[DFT-r2SCAN] V_O–H complex near the interface of Al2O3 with As-terminated GaAs(001), in amorphous Al2O3, 1.8 Å from interface 1, where the upper (001) face of GaAs, terminated by As, meets Al2O3 (remark: one site in one model; this method missed its lab check): Al-H bond length, charge state -1 = 1.670 Å, harmonic ν(Al-H) at charge state -1 = 1571 cm⁻¹, anharmonic Al–H stretch-mode frequency at charge state -1 = 1523 cm⁻¹, harmonic vibrational frequency of the Al-D stretch, charge -1 = 1131 cm⁻¹, anharmonic fundamental Al–²H stretch wavenumber, charge state -1 = 1106 cm⁻¹